Task: estimate the DFT (PBE) result for Ru4GeSi3 (space group P21).
Answer: Ru-site bond length averaged over the 13 nearest neighbours 2.733 angstrom

Task: estimate the DFT (PBEsol) result for Ru2Ni6GeSi3 (space group Pm).
Answer: Ru-site bond length averaged over the 13 nearest neighbours 2.610 angstrom